Calculations on Mg14NiO16Zn (space group P4/mmm) (at 600 K) with r2SCAN+U yield a median mean free path Λ of thermal energy carriers of 69 nm, a median speed of heat-carrying phonons of 5.8 km/s and a median heat-carrier lifetime of 13 ps.

Calculations on conduction-band electrons in 4H-germanium with r2SCAN + SOC (remark: The undoped crystal's own electrons and holes change the coefficient by 10 μV/K or more up to 10¹⁹ per cm³ at 600 K and up to 10¹⁹ at 900 K, and the second set's often at heavier doping and lower temperature too. Those values hang on the gap, and on giving electrons and holes the same relaxation time. r2SCAN usually makes a gap too narrow. HSE06 gives these bands a gap of 0.53 eV) yield a thermoelectric power at 900 K and a carrier density of 1e+18 cm⁻³ of -193 μV/K, a thermoelectric power at 900 K and a carrier density of 1e+19 cm⁻³ of -262 μV/K, a thermoelectric power at 900 K and a carrier density of 1e+20 cm⁻³ of -229 μV/K and a thermoelectric power at 900 K and a carrier density of 1e+21 cm⁻³ of -105 μV/K.

Calculations on CdCu2S3SeSi (space group Cm) (at 600 K) with r²SCAN yield an a-axis phonon thermal conductivity κ_ph of 2.0 W/(m K), a b-axis lattice thermal conductivity of 2.0 W/(m K) and a c-axis lattice thermal conductivity of 1.7 W/(m K).

Calculations on Ag2SnSiS4 (space group Pmn21) with r²SCAN yield an elastic stiffness constant C11 of 120 GPa, an elastic stiffness constant C12 of 31.4 GPa, an elastic stiffness constant C13 of 33.7 GPa, an elastic stiffness constant C22 of 61.2 GPa, an elastic stiffness constant C23 of 22.8 GPa and an elastic stiffness constant C33 of 73.3 GPa.

With HSE06 + SOC, we obtain for p-type carriers in Ag6CrO8Si (space group I4_1/amd) a thermoelectric power at 900 K and a carrier density of 1e+18 cm⁻³ of -110 μV/K, a thermoelectric power at 900 K and a carrier density of 1e+19 cm⁻³ of 388 μV/K, a thermoelectric power at 900 K and a carrier density of 1e+20 cm⁻³ of 267 μV/K and a thermoelectric power at 900 K and a carrier density of 1e+21 cm⁻³ of 82 μV/K.

With r2SCAN+U, we obtain for FeIn2O8Pu (space group Cmmm) (at 300 K) an a-axis phonon thermal conductivity κ_ph of 8.8 W/(m K), a b-axis lattice thermal conductivity of 4.0 W/(m K) and a c-axis lattice thermal conductivity of 6.4 W/(m K).

Calculations on F7GeIn (space group P2_1) (at 600 K) with r²SCAN yield an a-axis phonon thermal conductivity κ_ph of 1.3 W/(m K), a b-axis lattice thermal conductivity of 1.8 W/(m K) and a c-axis lattice thermal conductivity of 1.2 W/(m K).

Calculations on Cl6DyNa3 (space group P2_1/c) with r2SCAN+rVV10 yield a mean on-site interatomic force constant (IFC) for Na of 30 N/m, a mean on-site interatomic force constant (IFC) for Dy of 178 N/m and a mean on-site interatomic force constant (IFC) for Cl of 60 N/m.

With r²SCAN, we obtain for MgO4PtZn (space group Imma) a maximum polar-mode LO frequency ω_LO of 687 1/cm.

With r2SCAN + SOC, we obtain for p-type carriers in BeCd4Se5 (space group I-4) a thermoelectric power at 600 K and a carrier density of 1e+18 cm⁻³ of 623 μV/K, a thermoelectric power at 600 K and a carrier density of 1e+19 cm⁻³ of 425 μV/K, a thermoelectric power at 600 K and a carrier density of 1e+20 cm⁻³ of 236 μV/K and a thermoelectric power at 600 K and a carrier density of 1e+21 cm⁻³ of 94 μV/K.

Calculations on Ag2S (disilver sulfide) (space group P2_12_12_1) with r2SCAN + SOC (remark: The undoped crystal's own electrons and holes change the coefficient by 10 μV/K or more up to 10²⁰ per cm³ at 300 K, up to 10²⁰ at 600 K and up to 10²⁰ at 900 K, and the second set's often at heavier doping and lower temperature too. Those values, of which some even have their sign reversed, hang on the overlap, and on giving electrons and holes the same relaxation time. r2SCAN can close a real gap. HSE06 gives these bands a gap of 0.11 eV) yield a Seebeck coefficient at zero doping and T = 300 K of -57 μV/K, a Seebeck coefficient at zero doping and T = 600 K of -54 μV/K and a Seebeck coefficient at zero doping and T = 900 K of -52 μV/K.

With r2SCAN + SOC, we obtain for conduction-band electrons in BiS6Sc3 (space group P2_1/m) a thermoelectric power at 600 K and a carrier density of 1e+18 cm⁻³ of -658 μV/K, a thermoelectric power at 600 K and a carrier density of 1e+19 cm⁻³ of -460 μV/K, a thermoelectric power at 600 K and a carrier density of 1e+20 cm⁻³ of -266 μV/K and a thermoelectric power at 600 K and a carrier density of 1e+21 cm⁻³ of -95 μV/K.